{"compound": "Hg4SSe3", "space_group": "R-3m, no. 166", "method": "DFT-PBEsol", "mean atomic volume [Å³/atom]": 22.1}
{"compound": "Cr2Se3S", "space_group": "Cm", "method": "rVV10", "remark": "doubtful", "mean atomic volume [Å³/atom]": 19.2}
{"compound": "In2Ga3N5", "space_group": "I-4m2, no. 119", "method": "r2SCAN+D4", "mean atomic volume [Å³/atom]": 12.8}
{"compound": "Lu3AgO6", "space_group": "P2/m, no. 10", "method": "rMS-RPBEl", "mean atomic volume [Å³/atom]": 13.4}